| crystal | space group | system | theory | remark | result |
|---|---|---|---|---|---|
| Hf2CoAl8 | P4/mmm | neutral Al vacancy (site 3 of 3), 33-atom cell, from the pure elements | OFR2 | doubtful: it includes the strain energy of another functional's geometry | E_f 1.94 eV |
| ordered ZnSe0.4Te0.6 | Imm2 | (100) surface plane, 6.3 Å thick layer | DFT-PBEsol | - | ionization potential 5.39 eV |
| NbMoN2 | P63/mmc | F substituting for N, 25% F | DFT (r2SCAN) | doubtful | unit-cell parameter c 13.66 Å |
| BaAlBO3F2 | P-62c | As_O, 1 out of 18 | DFT (r2SCAN) | - | M_tot per cell 1 Bohr magnetons; max. atomic spin moment m_s 0.251 Bohr magnetons |